Computed values

## rhombohedral GaYO3 (space group R3c, no. 161)
EV93 results
electron band mass: 0.49 m_e

## rhombohedral GaAcF6 (space group R-3m, no. 166), at 4 GPa
PET-MAD-S 1.6+D3(BJ) (machine-learned potential) results
remark: without LO-TO splitting
maximum zone-center phonon frequency (no LO-TO splitting): 629 cm⁻¹

## La2AgGa3 (space group P3m1)
PET-OMAD-S (machine-learned potential) results
volume per atom: 23 Å³/atom

## monoclinic ZrHfSe2Te2 (space group Cm, no. 8), biaxially strained by -1.5% in the (100) plane
r2SCAN+D3(BJ)-ATM results
volume per atom: 28 Å³/atom

## Ga2SeS (space group R3m)
GAM results
calculated minimum direct band gap: 1.608 eV

## Fe2CuAl3 (space group P4/mmm), +1.5% uniaxial strain along [110], other dimensions held
PBEsol results
total magnetic moment per atom: 0.1 μB per atom

## orthorhombic Zn3Se2Te (space group Imm2, no. 44), biaxially strained by -1.5% in the (001) plane
r2SCAN results
remark: without LO-TO splitting
maximum zone-center phonon frequency (no LO-TO splitting): 221 cm⁻¹

## monoclinic Ca2Ba2SiGeSe8 (space group Pm, no. 6)
HSE06 results
E_f: -1.5 eV/atom

## ZnSnSSe (space group Cm)
PBEsol results
remark: without LO-TO splitting
maximum zone-center phonon frequency (no LO-TO splitting): 338 cm⁻¹

## tetragonal Zn2AuYGe (space group I4mm, no. 107)
PBEsol results
electron-phonon resistivity at 300 K: 23 μΩ·cm

## orthorhombic NbTa5 (space group Cmmm, no. 65)
HSE12s results
calculated E_gap: 0.0 eV

## NiAu (space group P4/nmm), at 8 GPa
LDA+SOC results
total magnetic moment per atom: 0.2 μB per atom

## Li2LaGaO4 (space group I-42m)
PBEsol results
C13: 82.02 GPa
C33: 130.5 GPa
C44: 47.24 GPa
Poisson's ratio (Hill): 0.312
isotropic aggregate V_P: 5.917 km/s
speed of sound (shear waves, polycrystal): 3.092 km/s

## monoclinic Mo3S5Te (space group Cm, no. 8)
r2SCAN+D3(BJ) results
volume per atom: 19 Å³/atom

## tetragonal NiCo2RuSi8 (space group P4/mmm, no. 123)
PBEsol results
remark: doubtful
near-Fermi-level density of states (DOS, window half-width ≈ 0.4 eV): 0.351 states/eV per atom

## ZnAl2SnN4 (space group I-4)
MACE-MPA-0 (machine-learned potential) results
remark: without LO-TO splitting
maximum zone-center phonon frequency (no LO-TO splitting): 665 cm⁻¹